DFT results

TiNbSbO6 [Cc] | HSE06 | formation energy from the elements -2.5 eV per atom
LiGa2AsSe2 [I-4m2] | r²SCAN+rVV10 | formation energy from the elements -0.8 eV per atom